Computed values

HgGeSe2 in P-6m2 by rVV10 -> density 5.516 g/cm³, mean distance to the nearest neighbour 2.660 Å, lattice constant a 4.227 Å, lattice constant c 16.77 Å, mean distance from the Hg site to its 4 nearest neighbours 2.699 Å
AlVO3 in Pm-3m by PET-OMat-S (machine-learned potential) -> lowest optical phonon at the zone centre (negative if imaginary) -275.0 cm⁻¹
cubic BaSrRu₂O₆ in Fm3̄m by LAK (remark: doubtful: the cells may be in different spin or electronic states, so their differences needn't come from the stated change) -> volume 13.2 Å³/atom
trigonal Al₅InAs₆ in P31m by r²SCAN -> electron effective mass 0.49 m_e
Ni in Fm-3m by r²SCAN -> bulk modulus 217 GPa [observed: bulk modulus = 180 GPa (fcc)]
hexagonal PbGe₂C in P6̄m2 by PET-OMAD-S (machine-learned potential) (remark: without LO-TO splitting) -> highest zone-center phonon 616 cm-1
trigonal Ru₄Ir₃ in P3m1, at 3 gigapascals by PBE -> density of states within about 0.4 eV of the Fermi level 0.865 states/eV per atom
tetragonal Ba-122 in I4/mmm, at 20 gigapascals by PBEsol -> density of states within about 0.2 eV of the Fermi level 0.479 states/eV per atom
CuGaOTe in R3m, at 2 GPa by rSCAN (remark: doubtful) -> mean Fermi velocity 6.209 10⁵ m/s
hexagonal MoSeTe in P6̄m2 by PET-OMat-S+D3(BJ) (machine-learned potential) -> formation energy -0.46 eV/atom
orthorhombic Cr₃TlB₄ in Pmmm by PBE -> volume 10.1 Å³/atom
orthorhombic stannic oxide in Pccn by r2SCAN0 -> calculated smallest direct gap 3.281 eV [observed: SnO2 (tetragonal, P42/mnm): band gap = 3.54 eV (300 K)]
monoclinic CdSnO₂ in P2₁/m by rev-vdW-DF2 -> mean distance from the Cd site to its 4 nearest neighbours 2.306 Å
tetragonal Pt₅TlSi in P4/mmm, +2.25% equibiaxial strain in (001), other strain components zero by AM05 -> density of states within about 0.2 eV of the Fermi level 0.527 states/eV per atom
SnSi7 in Amm2 by r²SCAN -> volume 21.7 Å³/atom
Ta2Al3C4 in P63/mmc, at 7.5 GPa by PBEsol -> calculated band gap 0.00 eV
tetragonal Ca₂LaTaN₄ in I4̄m2 by MACE-MPA-0 (machine-learned potential) -> volume 14.5 Å³/atom
wurtzite AlN in P63mc, -0.8% biaxial strain in the (10-10) plane by PBEsol -> hole mass (harmonic mean over directions) 0.654 m_e, energy relative to the unstrained cell 1.665 meV/atom, mean in-plane stress, positive in tension -3.197 GPa
tetragonal ordered Sn₀.₂₅Si₀.₂₅Ge₀.₅ in P4̄m2 by SevenNet-l3i5 (machine-learned potential) -> bulk modulus 66 GPa
chalcopyrite copper gallium selenide in I4̄2d, at 6 gigapascals by HSE06 -> calculated band gap 1.63 eV [observed: CuGaSe2 (I-42d) at ambient pressure: band gap = 1.68 eV (bulk)]
VHfZrNbO8 in I-4, at 6 GPa by AM05 -> magnetic moment 0.17 μB/atom
monoclinic Y₂ScInN₄ in C2/m, +1.2% strain applied along the [001] axis by LDA -> calculated band gap 0.79 eV
tetragonal Nd₅Co₂As in I4/mcm by PBE -> volume 25.0 Å³/atom
WMoSe2Te2 in Cm, +1.2% uniaxial strain along [010] by rev-vdW-DF2 -> volume 23.2 Å³/atom